First-principles data

Compound, Symmetry, Case, Functional, Remark, Formation energy [eV]
NbWSi₄, "C2/m, No. 12", "neutral W-on-Nb antisite defect, 36-atom supercell, referenced to the pure elements", PBE, -, 0.41
ordered Hf₀.₅Ti₀.₅O₂, "P4̄2₁m, No. 113", "neutral Li in an interstitial position, 24-atom supercell, referenced to the pure elements", PET-MAD-S 1.6 (machine-learned potential), -, -1.38
indium monochloride, "Cmcm, No. 63", "neutral missing Cl atom, In-rich limit, 24-atom supercell", PBEsol, -, 1.21
RuNiSi, "Pm, No. 6", "neutral missing Ni atom (site 3 of 4), 24-atom supercell, referenced to the pure elements", PET-OMat-S (machine-learned potential), -, 1.31
In₂AlP₂Sb, "Imm2, No. 44", "neutral In-on-Al antisite defect, 30-atom supercell, referenced to the pure elements", AM05, doubtful: it includes the strain energy of another functional's geometry, 0.25
ordered Ge₁.₅Si₁.₅N₄, "P6̄, No. 174", "neutral Ge-on-Si antisite defect, 28-atom supercell, referenced to the pure elements", PBE+D3(BJ), doubtful: it includes the strain energy of another functional's geometry, 2.70
ordered Ge₀.₂₅Si₀.₇₅O₂, "Cmmm, No. 65", "neutral missing O atom (site 2 of 3), 24-atom supercell, referenced to the pure elements", LDA, doubtful: it includes the strain energy of another functional's geometry, 7.05
ordered In₀.₅Al₀.₅N, "I4̄2d, No. 122", "neutral Cu in an interstitial position, 32-atom supercell, referenced to the pure elements", SevenNet-l3i5 (machine-learned potential), -, 3.46